SrMgIrO6 (space group P312) by PBEsol -> bulk modulus 83 GPa
DyCuOSe (space group P4/nmm), (101) surface, 3.5 Å film by PBEsol (remark: not the ground state) -> spin polarisation near the Fermi level -95.78 %
K2W2O7 (space group P21/c), (010) surface, 6.9 Å film by HSE06 -> calculated smallest direct gap 4.507 eV
V7Mo2 (space group C2/m), (100) surface, 9.0 Å film by r²SCAN+D3(BJ)-ATM -> work function 3.82 eV
tetrataenite (NiFe), germanium on the nickel site, x_Ge = 25% by optB86b-vdW -> density of states within about 0.4 eV of the Fermi level 0.895 states/eV per atom, spin polarisation near the Fermi level -44.13 %, net spin moment of the cell 11.28 μB, largest spin moment on one atom 2.442 μB
orthorhombic Ti3Sn, (110) face, 15.0 Å thick film by PBEsol -> calculated band gap 0.00 eV
wolframite-type MgMoO4 (space group #13), zinc on the molybdenum site, substitution level 1/4 by PBEsol -> net spin moment of the cell 4 μB, largest spin moment on one atom 0.780 μB
monoclinic Ir (space group #12), neutral lattice vacancy (site 1 of 2), 27-atom simulation cell, with respect to the elemental phases by PET-OMAD-S (machine-learned potential) -> formation energy 1.67 eV
triclinic CsVSSe2 (space group #2) by HSE06 (remark: doubtful: the cell's symmetry or starting geometry may have kept it from a lower structure) -> calculated band gap 0.95 eV
tetragonal ordered Ga0.4Al0.6N (space group #139), (110) face, 8.2 Å thick film by r²SCAN+rVV10 -> electron affinity 2.60 eV
monoclinic barium tin lead telluride (BaSnPbTe3) (space group #12) by BLYP (remark: doubtful: it includes the strain energy of another functional's geometry) -> formation energy -0.90 eV/atom
rhombohedral magnesium gallium oxide (Mg3Ga2O6) (space group #160), neutral oxygen vacancy (site 3 of 6), 33-atom simulation cell, with respect to the elemental phases by r²SCAN+D4 -> formation energy 4.38 eV
tetragonal Au2Ag intermetallic (space group #141) by r²SCAN -> density of states within about 0.4 eV of the Fermi level 0.289 states/eV per atom
monoclinic ordered In0.4Ga0.6P (space group #5) by r²SCAN+D4 -> calculated widest gap near the Fermi level 1.800 eV, calculated gap between filled and empty levels 1.800 eV; vs measured: In0.4Ga0.6P (alloy, F-43m): band gap 1.85 eV (approximate; 30-35 nm film made by In ion implantation of GaP(111) and annealing)
RhPd (space group P3m1), (11-20) surface, 5.4 Å film by HSE06 -> work function 4.92 eV
orthorhombic indium gallium sulfide (InGaS3) (space group #36) by BEEF-vdW -> onset of strong absorption (10 per μm) 2.700 eV, reflectance at 589 nm 25.41 %, refractive index at 589 nm 3.025, extinction coefficient at 589 nm 0.147, refractive index at 193 nm 2.024, extinction coefficient at 193 nm 1.718
Al4N2PSb (space group Cm) by TM (remark: doubtful: the cells may differ in a second way, such as a distortion that only some of them made, so their differences needn't come from the stated change) -> density of states within about 0.4 eV of the Fermi level 0.177 states/eV per atom
cubic potassium scandium ruthenium oxide (K2ScRuO6) (space group #225), lutetium on the scandium site, substitution level 1/4 by OFR2 (remark: doubtful: it includes the strain energy of another functional's geometry) -> substitution energy 0.10 eV
tetragonal NaAlPo2 (space group #140), (101) face, 5.3 Å thick film by mBEEF (remark: doubtful: it includes the strain energy of another functional's geometry) -> surface energy 0.13 J/m2
tetragonal Al3P2Sb (space group #119), germanium on the aluminum site (next to 2 P and 2 Sb), substitution level 1/15 by r²SCAN -> substitution energy 1.82 eV
V4MnAl (space group P4/mmm), (110) surface, 6.3 Å film by r²SCAN (remark: doubtful) -> net magnetic moment 0.40 μB/atom
niobium selenide (Nb2Se3), sheet by HISS -> density of states within about 0.4 eV of the Fermi level 0.283 states/eV per atom
tetragonal Ca5Pd4Au intermetallic (space group #123) by PBEsol -> volume 21.2 Å³/atom
cubic HfRhNiSn intermetallic (space group #216), neutral rhodium-on-hafnium antisite, cell size N_atoms = 32 by BLYP -> density of states within about 0.4 eV of the Fermi level 0.696 states/eV per atom